Computed values

Crystal  Case  Functional  Remark  Distance from the attacked Zn to the leaving O [Å]  Distance from the attacked Zn to the molecule's Cl [Å]  Distance from the molecule's Cl to the transferred H [Å]  Distance from the leaving O to the transferred H [Å]
amorphous InGaZnO4  reaction Zn-O + HCl → Zn-Cl + H-O of one molecule with one Zn-O bond, at one 1.97 Å bond picked for a low product, with the attacked Zn bonded to 4 O, and the leaving O to 2 Zn and 2 In at angles of 84°, 113° and 166° to the bond, in the product  r2SCAN+rVV10  a learned potential made the glass; other bonds change too; the molecule falls apart with no barrier; the attacked bond doesn't fully break  2.11  2.68  2.91  1.00